Computed values

elementary step RuCl(CO)2* + * → Ru(CO)2* + Cl* on Ru(0001) | harmonic transition-state theory on optB88-vdW//rev-vdW-DF2 (remark: the same calculation in rev-vdW-DF2 missed its lab check on barriers) | lg(k_fwd/s⁻¹) at 200 °C 11.5 | lg(k_fwd/s⁻¹) at 300 °C 11.7 | lg(k_fwd/s⁻¹) at 400 °C 11.8 | base-10 logarithm of the per-site reverse rate constant in s⁻¹ at 300 °C and unit coverages 9.5
dissociation of adsorbed CH3CHCH into adsorbed CH2CHCH and H on the Al/Ir-terminated IrAl(110) surface | harmonic transition-state theory on RPBE//rev-vdW-DF2 | lg(k_fwd/s⁻¹) at 200 °C 2.9 | lg(k_fwd/s⁻¹) at 300 °C 4.6 | lg(k_fwd/s⁻¹) at 400 °C 5.9 | base-10 logarithm of the per-site reverse rate constant in s⁻¹ at 300 °C and unit coverages 5.0